Simulation summary

| Compound | Space group | measured | Theory | Remark | Result |
|---|---|---|---|---|---|
| BeSe (beryllium selenide) | P42/mnm | BeSe (F-43m): bulk modulus = 92.2 GPa | r²SCAN | - | gap slope with pressure -43.5 meV/GPa; calculated gap slope with log volume 3.16 eV; calculated least direct gap slope with log volume 1.99 eV; hydrostatic bulk modulus 72.8 GPa |
| AlSnTaO6 | P-31c | - | r²SCAN | - | electrons per atom (filled shells, Ta 5d) 2.3; band centre from the valence band top (filled shells, Ta 5d) -3.84 eV; electrons per atom (filled shells, O 2p) 5.0; band centre from the valence band top (filled shells, O 2p) -2.50 eV |
| YMo16O44 | P1 | - | r2SCAN+U | - | electron mass (at 7° from c) 1.0 m_e; electron mass (at 7° from b) 3.4 m_e |
| Gd3UO4Br4 | Amm2 | - | r2SCAN+rVV10 shifted to the HSE06 gap | - | calculated onset above band gap 0.18 eV; onset of direct absorption at 10 per μm 2.46 eV; direct absorption at 589 nm 0.00 per μm; efficiency of an ideal solar cell 0.5 μm thick by direct absorption 13.2 % |
| C17H18OS2 | Iba2 | - | r2SCAN+rVV10 | - | volume 10 Å³ per atom |
| C28H28N4O2S2 | P-1 | - | r2SCAN+rVV10 | - | electron mass (at 6° from the normal to the bc plane) 18 m_e; electron mass (at 26° from the normal to the ac plane) 39 m_e |
| ZrRhPdIn | F-43m | - | r²SCAN | - | mean Bader charge (Zr) 1.71 e; mean Bader charge (Rh) -1.16 e; mean Bader charge (Pd) -0.92 e; mean Bader charge (In) 0.36 e |
| Ba6Sn2N | P21/c | - | r²SCAN | - | elastic constant (C11) 41.4 GPa; elastic constant (C12) 10.5 GPa; elastic constant (C13) 13.3 GPa; elastic constant (C22) 34.2 GPa; elastic constant (C23) 5.6 GPa; elastic constant (C33) 39.9 GPa |
| CsCaInCl6 | P312 | - | r2SCAN+rVV10 | - | nearest neighbours (In–Cl) 2.53 Å; nearest neighbours (Ca–Cl) 2.72 Å; nearest neighbours (Cs–Cl) 3.43 Å |
| NdCdTl | P63/mmc | - | r²SCAN | - | interband ε2 (3 eV) 17; interband ε2 (5 eV) 6.1 |
| NH4NiPO4·6H2O | Pmn21 | - | r2SCAN+U+rVV10 | - | density 2.02 g/cm³ |
| Gd5Ge3O | P63/mcm | - | r²SCAN | - | magnetisation 2.10 T; spin polarisation at Fermi level 90 % |
| Tl2CdMnF6 | Fm-3m | - | r2SCAN+U | - | energy of formation -2.4 eV per atom |
| TaMn3Pt12 | P4/mmm | - | r²SCAN | - | electrons per atom (filled shells, Ta 5d) 3.8; band centre from the Fermi level (filled shells, Ta 5d) -4.17 eV; electrons per atom (filled shells, Mn 3d) 5.5; band centre from the Fermi level (filled shells, Mn 3d) -2.90 eV; electrons per atom (filled shells, Pt 5d) 9.0; band centre from the Fermi level (filled shells, Pt 5d) -3.60 eV |
| Nb3Ru4Zn | P4/mmm | - | r²SCAN | - | interband ε2 (3 eV) 31; interband ε2 (5 eV) 14 |
| TlS (thallium monosulfide) | R-3m | - | r2SCAN+rVV10 | - | interband onset 0.90 eV; sunlight absorbed by an opaque piece 59 %; daylight through a 10 nm film 44 %; width of hyperbolic range 0.00 eV; mean interband ε2 from 800 to 2500 nm 6.5 |
| tetragonal potassium hexachlororhenate | P4/mnc | - | r2SCAN+rVV10 shifted to the HSE06 gap | - | onset of direct absorption at 1 per μm 3.25 eV; calculated onset above band gap 0.50 eV; onset of direct absorption at 10 per μm 3.31 eV; direct absorption at 589 nm 0.00 per μm; efficiency of an ideal solar cell 0.5 μm thick by direct absorption 1.4 % |
| LaCeBr6 | Amm2 | - | r2SCAN+rVV10 | - | energy of formation -2.2 eV per atom |
| Zr3As2P | Immm | - | r²SCAN | - | states at the Fermi level 0.47 per eV per atom |
| SrPd4P2 | P42/mnm | - | r²SCAN | - | states at the Fermi level 0.51 per eV per atom |
| Ir2Cu3Zn3 | Pmmm | - | r²SCAN | - | plasma frequency 5.76 eV; rms Fermi velocity 8.05 ×10⁵ m/s; resistivity times mean free path 12.4 ×10⁻¹⁶ Ω m²; lowest plasma frequency 4.24 eV; highest plasma frequency 6.58 eV; resistivity times mean free path along best axis 10.0 ×10⁻¹⁶ Ω m² |
| C20H20AsF6O4S8 | P-1 | - | r2SCAN+rVV10 | - | unscreened plasma energy of free electrons 0.78 eV; least unscreened plasma energy over polarisations 0.01 eV; lowest plasmon 0.76 eV; interband onset 7.98 eV; width of clear window above plasmon 7.22 eV; sunlight absorbed by an opaque piece 87 % |
| PtRhSbO6 | P-31c | - | r²SCAN | - | distance to the next valence band 0.07 eV |
| RbCrV2O7 | P2/c | - | r2SCAN+U | - | elastic constant (C46) -16.7 GPa |
| Cs2PoOF4 | Cmcm | - | r²SCAN | - | electrons per atom (filled shells, F 2p) 5.7; band centre from the valence band top (filled shells, F 2p) -2.62 eV |
| Ba3Mg2Ag2Au4 | P-3m1 | - | r²SCAN | - | field gradient Vzz (Mg) -0.08 ×10²¹ V/m²; field gradient's asymmetry (Mg) 0.00; quadrupole coupling size (Mg) 0.408 MHz; highest NQR line (Mg) 0.123 MHz; field gradient Vzz (Ag) 10.6 ×10²¹ V/m²; field gradient's asymmetry (Ag) 0.00 |
| ScHfIn2 | Cmmm | - | r²SCAN | - | electrons per atom (filled shells, In 5p) 2.4; band centre from the Fermi level (filled shells, In 5p) -2.94 eV |
| CsLu2Cu3Se5 | Cmcm | - | r²SCAN | - | mean electron mass 0.53 electron masses |
| Ti4Nb3In | P4/mmm | - | r²SCAN | - | interband ε2 (0.5 eV) 101; interband ε2 (0.75 eV) 86; interband ε2 (1 eV) 60; interband ε2 (1.25 eV) 42; interband ε2 (1.5 eV) 31; interband ε2 (2 eV) 20 |
| La3Au4Si4 | Immm | - | r²SCAN | - | energy of formation -0.8 eV per atom |
| Sr2CuF8 | P-1 | - | r²SCAN | - | mean Bader basin volume (Sr) 16.3 Å³; mean Bader basin volume (Cu) 8.8 Å³; mean Bader basin volume (F) 13.6 Å³ |
| Sm2Bi2Ti3O12 | I4/mmm | - | r2SCAN shifted to the HSE06 gap | 4f levels left out | onset of direct absorption at 1 per μm 4.60 eV; calculated onset above band gap 0.94 eV; onset of direct absorption at 10 per μm 5.07 eV; direct absorption at 589 nm 0.00 per μm; efficiency of an ideal solar cell 0.5 μm thick by direct absorption 0.0 % |